compound	system	method	remark	result
fluorinated wurtzite ZnO(10-10), with 11.9 F per nm²	ligand transfer F* + B(CH3)3 → CH3* + BF(CH3)2, which hands CH3 to a top Zn atom (originally bonded to 4 F and 1 O), 1.34 nm² cell	ωB97M-V//r²SCAN+rVV10	not checked against measurements; the surface is metastable, as it has a lower form	adsorption energy before reaction (negative if bound) -0.48 eV; reaction energy (from the separated reactants to the separated products) -0.02 eV; reaction energy (from the separated reactants to the adsorbed products, before desorption) -0.64 eV; desorption energy of the gaseous product 0.62 eV; reaction energy (from the separated reactants to the separated products, in the surface's lowest form found) -0.15 eV
(101)-oriented α-cristobalite SiO2 with 4.9 single surface silanol groups per square nanometer	etch step (*O)3GeF + H2O(g) → (*O)2GeF(OH) + *OH (H2O breaking the Ge-O back bond; Ge in place of the reacting Si atom), 1.63 nm² supercell	r²SCAN+rVV10	not checked against measurements	adsorption energy before reaction (negative if bound) -0.72 eV; reaction energy (from the separated reactants to the product) -0.10 eV; reaction energy (from the separated reactants to the product, at the best site found) -0.28 eV
otherwise H-covered Ge(110)	reaction PH3(g) → PH2* + H* (dissociative adsorption) at two bonded surface atoms (bare Ge and bare Ge), 1.36 nm² cell	r²SCAN+rVV10	not checked against measurements	adsorption energy before reaction (negative if bound) -0.87 eV; reaction energy (from the separated reactants to the product) -1.65 eV
fluorinated α-Al2O3(0001), θ(F) = 15.3 nm⁻²	ligand transfer F* + Ga(CH3)3 → CH3* + GaF(CH3)2, which hands CH3 to a top Al atom (originally bonded to 3 O and 3 F), surface unit cell of 1.37 nm²	ωB97M-V//r²SCAN+rVV10	not checked against measurements	adsorption energy before reaction (negative if bound) -0.42 eV
(100) silicon with a 2×1 dimer reconstruction and every dimer atom singly Br-terminated	etch step (*Si)2(*SiBr)SiBr + HCl(g) → (*Si)2SiBrCl + *SiHBr (HCl breaking the Si-Si dimer bond), 1.18 nm² supercell	r²SCAN+rVV10	not checked against measurements	adsorption energy before reaction (negative if bound) -0.20 eV; reaction energy (from the separated reactants to the product) 0.43 eV
otherwise H-covered Si(001)-2×1	reaction H2O(g) → OH* + H* (dissociative adsorption; OH goes to the Si atom and H to the Ge atom) at the two atoms of one dimer (bare Si and bare Ge), 2.36 nm² cell	HSE06-D3(BJ)//r²SCAN+rVV10	not checked against measurements	adsorption energy before reaction (negative if bound) -0.75 eV; reaction energy (from the separated reactants to the product) -2.29 eV
4H-SiC(000-1) with bilayer steps and an adsorbed H layer	reaction CH3(g) + H* → CH4(g) (abstraction by a radical) at a surface Si atom at a step's edge, surface cell area 2.62 nm²	HSE06-D3(BJ)//r²SCAN+rVV10	not checked against measurements	adsorption energy before reaction (negative if bound) -0.16 eV; reaction energy (from the separated reactants to the separated products) -0.82 eV; reaction energy (from the separated reactants to the adsorbed products, before desorption) -1.01 eV; desorption energy of the gaseous product 0.19 eV
fluorinated rutile SnO2(110), with 9.3 F per nm²	ligand transfer F* + SiCl4 → Cl* + SiFCl3, which hands Cl to a top Sn atom (originally bonded to 5 O and 1 F), 1.29 nm² cell	HSE06-D3(BJ)//r²SCAN+rVV10	not checked against measurements; sensitive to the slab's thickness	adsorption energy before reaction (negative if bound) -0.53 eV; reaction energy (from the separated reactants to the separated products) -0.81 eV; reaction energy (from the separated reactants to the adsorbed products, before desorption) -1.30 eV; desorption energy of the gaseous product 0.49 eV
adsorbate-free m-HfO2(001)	etch step *HfBr + HBr(g) → *HfBr-Br + H (on 1 O) (HBr splitting its H-Br bond; once the site has reacted with 1 HBr), surface unit cell of 1.06 nm²	rev-vdW-DF2//r²SCAN+rVV10	not checked against measurements; the surface is metastable, as it has a lower form	adsorption energy before reaction (negative if bound) -0.42 eV; reaction energy (from the separated reactants to the product) -0.91 eV
bare MgO(100)	etch step *Mg + *OH + HF(g) → *Mg-F + H2O(g) (HF turning OH into H2O; once the site has reacted with 1 HF), 1.41 nm² cell	rev-vdW-DF2//r²SCAN+rVV10	not checked against measurements	adsorption energy before reaction (negative if bound) -1.17 eV; reaction energy (from the separated reactants to the separated products) -0.34 eV
β-Si3N4(0001) with 6.0 NH2 and 6.0 NH per nm²	reaction N-MoF5* + N2H4 → N-MoF4(NHNH2)* + HF (co-reactant's ligand exchange; following N-H* + MoF6 → N-MoF5* + HF; the grafted Mo is bonded to one N of the surface; one surface proton has also moved), 1.50 nm² cell	RPBE//r²SCAN+rVV10	not checked against measurements	adsorption energy before reaction (negative if bound) 0.33 eV; reaction energy (from the separated reactants to the separated products) 0.38 eV; reaction energy (from the separated reactants to the separated products, at the best site found) 0.46 eV; reaction energy (from the separated reactants to the adsorbed products, before desorption) 0.14 eV; desorption energy of the gaseous product 0.24 eV
H-covered GaN(0001)	reaction InCH3(g) + H* → InH(CH3)* (insertion in a surface bond) at a surface Ga atom, H on three top atoms in four, 1.05 nm² cell	ωB97M-V//r²SCAN+rVV10	not checked against measurements	adsorption energy before reaction (negative if bound) -2.21 eV
hydroxylated bixbyite In2O3(111) with 3.4 bridging OH/nm²	reaction OH* + EtSH → SEt* + H2O (surface group's replacement), surface cell area 1.78 nm²	HSE06-D3(BJ)//r²SCAN+rVV10	not checked against measurements	adsorption energy before reaction (negative if bound) -0.92 eV; reaction energy (from the separated reactants to the separated products) -0.91 eV; reaction energy (from the separated reactants to the adsorbed products, before desorption) -1.66 eV; desorption energy of the gaseous product 0.75 eV